{"compound": "Tl3HoI6", "space_group": "C2, no. 5", "method": "HSE06", "remark": "4f levels left out", "theoretical minimum vertical gap between the valence and conduction bands [eV]": 3.47}
{"compound": "NaInOS", "space_group": "Pmc2_1, no. 26", "method": "r2SCAN", "CBM effective mass [m_0]": 0.32}
{"compound": "YMnIrSi2", "space_group": "I-4m2, no. 119", "method": "r2SCAN", "shear elastic modulus [GPa]": 91.4, "modulus of elasticity in tension [GPa]": 228, "lateral contraction ratio ν": 0.25, "crystallographic density Dx [g/cm^3]": 7.98, "bulk modulus (K) [GPa]": 149, "AU": 0.05}
{"compound": "C12H11NO2S2", "space_group": "P-1", "method": "r2SCAN+rVV10", "mh* at 6° from [11−1] [m_0]": 3.6, "mh* at 25° from [101] [m_0]": 19}
{"compound": "YRh3Si7", "space_group": "R-3c, no. 167", "method": "r2SCAN", "zz component of the Y electric-field-gradient tensor in its principal axis system [×10²¹ V/m²]": 2.99, "Y-site field-gradient asymmetry parameter": 0.00, "zz component of the Rh electric-field-gradient tensor in its principal axis system [×10²¹ V/m²]": -6.58, "Rh-site field-gradient asymmetry parameter": 0.42}
{"compound": "NiAu2Zn2", "space_group": "C2/m, no. 12", "method": "r2SCAN", "bulk modulus K [GPa]": 147}
{"compound": "Ba2Ag6In", "space_group": "P-3m1, no. 164", "method": "r2SCAN", "shortest Ag–Ag distance [angstrom]": 2.84, "nearest-neighbour bond length d(Ag–In) [angstrom]": 2.95, "nearest-neighbour bond length d(Ba–Ag) [angstrom]": 3.42}
{"compound": "Rb3InPu3S8", "space_group": "R-3m, no. 166", "method": "r2SCAN+rVV10", "number of 5f electrons per plutonium atom in filled states": 5.2, "Pu 5f-band center vs. EF (occupied states) [eV]": -1.32, "number of 3p electrons per sulfur atom in filled states": 4.7, "S 3p-band center vs. EF (occupied states) [eV]": -2.79}
{"compound": "Y4MgRh5", "space_group": "P4/mmm, no. 123", "method": "r2SCAN", "theoretical Eg [eV]": 0.0}
{"compound": "K2HfBr4Cl2", "space_group": "C2/m, no. 12", "method": "HSE06", "theoretical Eg [eV]": 4.4}
{"compound": "UCu4Al8", "space_group": "I4/mmm, no. 139", "method": "r2SCAN", "zz component of the Cu electric-field-gradient tensor in its principal axis system [×10²¹ V/m²]": -2.57, "Cu-site field-gradient asymmetry parameter": 0.82, "Cu quadrupolar coupling constant CQ (absolute value) [MHz]": 13.7, "highest ν_NQR(Cu) [MHz]": 7.58}
{"compound": "PdPtAg", "space_group": "P3m1, no. 156", "method": "r2SCAN", "V/N [Å³ per atom]": 16}
{"compound": "CaPtSn4", "space_group": "P2_1/m, no. 11", "method": "r2SCAN", "400–700 nm absorption cross section per volume of a sphere in water in the small-particle limit [μm²/μm³]": 14, "700–1350 nm absorption cross section per volume of a sphere in water in the small-particle limit [μm²/μm³]": 3.4}
{"compound": "BiHfSnO6", "space_group": "P42nm", "method": "r2SCAN", "spectral width of the hyperbolic regime [eV]": 0.90, "average imaginary part of the interband relative permittivity (800–2500 nm)": 0.07}
{"compound": "TlAgMg2F6", "space_group": "Fm-3m, no. 225", "method": "r2SCAN", "average QTAIM atomic volume of Tl [Å3]": 22.2, "average QTAIM atomic volume of Ag [Å3]": 19.2, "average QTAIM atomic volume of Mg [Å3]": 4.5, "average QTAIM atomic volume of F [Å3]": 12.9}
{"compound": "Y3CuGe3", "space_group": "C2/m, no. 12", "method": "r2SCAN", "unscreened Drude plasma frequency ħω_p [eV]": 1.95, "lowest of the three principal unscreened plasma energies [eV]": 1.68, "lowest bulk plasmon energy [eV]": 15.08, "solar absorptance of an opaque sample [%]": 50, "light transmittance τv of a 10 nm layer [%]": 26, "spectral width of the hyperbolic regime [eV]": 0.00}